First-principles data

| Formula | Case | Functional | Remark | Result |
|---|---|---|---|---|
| gas-phase reaction Ru(cyclo[CHCHCHCHN])(EtCp) + SiH(OSiH3)3 → RuH(cyclo[CHCHCHCHN]) + Si(OSiH3)3(cyclo[C(CH2CH3)CHCHCHCH]) | second reactant: a molecular model of a hydride; surface modeled: silica | r2SCAN-D4//ωB97X-D3(BJ) | not checked against measurements | ΔHTS (298 K, singlet, step 1 of 2, vs. separated reactants) 77.1 kJ/mol |
| gas-phase BCl3 addition to Nb((CH3)3CN)(N(CH3)2)3 forming Nb(BCl2NC(CH3)3)(N(CH3)2)3Cl | - | ωB97M-V//ωB97X-D3(BJ) | not checked against measurements | ΔHTS (298 K, singlet, step 2 of 2, vs. separated reactants) -98.9 kJ/mol |